| Compound | Space group | Case | Method | Remark | ΔHf [eV atom⁻¹] | observed |
|---|---|---|---|---|---|---|
| hexagonal TaWTe4 | P-6m2 | - | rev-vdW-DF2 | - | -0.17 | - |
| orthorhombic ordered Sn1.5Ge0.5C | Cmc21 | - | PBEsol | - | 0.70 | - |
| trigonal InGa3Se3S | P3m1 | - | PET-OMat-S+D3(BJ) (machine-learned potential) | - | -0.55 | - |
| monoclinic NaCu3Ru2S6 | C2/m | - | PBE | - | -0.28 | - |
| CeFeCoGe2 | I-4m2 | - | revPBE | doubtful: it includes the strain energy of another functional's geometry | -0.48 | - |
| rhombohedral YSc3AlN5 | R3m | - | PET-MAD-S 1.6 (machine-learned potential) | - | -1.94 | - |
| tetragonal ErFe2As2 | P4/nmm | - | PBE | - | -0.53 | - |
| cubic Mn3GaN | Pm-3m | - | SCAN | doubtful | -0.33 | - |
| 1T-SnSSe | - | - | r²SCAN+rVV10 | doubtful: it includes the strain energy of another functional's geometry | -0.51 | - |
| orthorhombic CsAuSe | Cmcm | - | PBE | doubtful: it includes the strain energy of another functional's geometry | -0.78 | - |
| tetragonal ordered CdS0.5Se0.5 | P4/mmm | - | r²SCAN | - | -0.69 | - |
| Zr3Al3C5 | P63/mmc | - | PW91 | doubtful: it includes the strain energy of another functional's geometry | -0.65 | - |
| orthorhombic Ag3PS4 | Pmn21 | - | PET-OMat-S (machine-learned potential) | - | -0.20 | - |
| orthorhombic Au2Cu2In3Sn | Pmm2 | - | r²SCAN | - | -0.09 | - |
| C15 MgZn2 | Fd-3m | initial space group Fd-3m | r²SCAN | - | -0.15 | MgZn2 (MgZn2 type (C14), P63/mmc): formation enthalpy = -32.7 kJ/mol (298 K) |
| orthorhombic Bi2Ga2Al2S9 | Pbam | - | PBE+D3(BJ) | doubtful: it includes the strain energy of another functional's geometry | -0.72 | - |
| rhombohedral ScGa2AlO6 | R3 | 50% unlike-species pairs, R3 ordering | SevenNet-l3i5 (machine-learned potential) | - | -2.51 | - |
| trigonal B3N2P | P3m1 | - | LDA | doubtful: it includes the strain energy of another functional's geometry | -0.75 | - |
| cubic Eu3Zn3Sb4 | I-43d | - | PBE+U | - | -0.64 | - |
| hexagonal Na6SiO | P-6m2 | - | SevenNet-l3i5 (machine-learned potential) | - | -0.19 | - |
| trigonal RhCo6Ni5 | P3m1 | - | optB88-vdW | doubtful: it includes the strain energy of another functional's geometry | 0.03 | - |
| PtNi3 | C2/m | spins ferromagnetic | AM05 | - | -0.02 | - |
| hexagonal NbZrN2 | P-6m2 | - | PET-OMat-S (machine-learned potential) | - | -1.41 | - |
| tetragonal BaSrZr2O6 | P4/mmm | - | LDA | doubtful: it includes the strain energy of another functional's geometry | -3.85 | - |
| Mn2CoAuP2 | Pmn21 | - | PET-OMat-S (machine-learned potential) | - | -0.17 | - |
| orthorhombic HgCd3S2Se2 | Pmm2 | - | PBEsol+D3(BJ) | - | -0.49 | - |
| tetragonal ordered ZnSe0.5S0.5 | P-4m2 | - | PBEsol | - | -0.73 | - |
| rhombohedral Sn5S2Se2Te | R-3m | - | PBEsol | - | -0.41 | - |
| tetragonal BaPbCu4O4 | I-4m2 | - | PBEsol | - | -1.01 | - |
| rhombohedral Mg6WSO12 | R-3 | - | r²SCAN | - | -2.51 | - |
| VSi | Pnma | - | PBE+D2 | doubtful: it includes the strain energy of another functional's geometry | -0.46 | - |
| hexagonal Mn3Fe3Sn2 | P-6m2 | - | LAK | doubtful: it includes the strain energy of another functional's geometry | 0.41 | - |